S2Se2SnZr [C2/m] was studied in LDA (remark: doubtful: it includes the strain energy of another functional's geometry), where its ΔE_f equals -0.97 eV/atom.
Within r2SCAN, Cu2MgSSe3Si [Cm] is found to have a ΔE_f of -0.69 eV/atom.
Co4Si4Zr3 [Immm] (under biaxial strain of -0.8% in the (001) plane) was studied in PBEsol, where its atomic volume equals 13.6 Å³ per atom.
ordered Al0.5Ga0.5S [Cm] was studied in rVV10, where its calculated direct gap E_g,dir equals 1.740 eV.
CdLa3O [Pm-3m] was studied in MACE-MPA-0 (machine-learned potential), where its arithmetic mean of the Voigt and Reuss shear moduli equals 28.77 GPa, its VRH Young's modulus equals 74.47 GPa, its C11 equals 98.21 GPa, its C12 equals 41.37 GPa, its C44 equals 29.01 GPa and its Poisson's ratio (Voigt–Reuss–Hill average) equals 0.294.
Within PET-OMat-S (machine-learned potential), In4GaAsSb4 [Imm2] (+1.6% biaxial strain in the (001) plane) is found to have an energy relative to the unstrained structure of 2.881 meV/atom and a direction-averaged in-plane stress σ_ip (positive for tension) of 0.848 GPa.
ZnTe [F-43m] was studied in MACE-MPA-0 (machine-learned potential), where its compression modulus equals 46 GPa. As measured, it has a bulk modulus of 50.9 GPa.
Within PBEsol, ordered AlSb0.875As0.125 [Fmm2] (remark: without LO-TO splitting) is found to have a highest-frequency Γ mode without LO–TO splitting of 341 cm-1.
F6ReSr [R-3m] was studied in PBEsol+SOC, where its magnetic moment equals 0.36 Bohr magnetons per atom.
BiSSc4SeTe [P2/m] was studied in PET-OMAD-S (machine-learned potential), where its compression modulus equals 73 GPa.
Within SevenNet-l3i5+D3(BJ) (machine-learned potential), In4TeSe2S [P3m1] is found to have an arithmetic mean of the Voigt and Reuss shear moduli of 9.89 GPa, a VRH Young's modulus of 26.30 GPa, a C11 of 53.37 GPa, a C12 of 26.81 GPa, a C13 of 14.41 GPa and a C33 of 29.94 GPa.
AgAuW16 [C2/m] was studied in r2SCAN, where its atomic volume equals 16.1 Å³ per atom.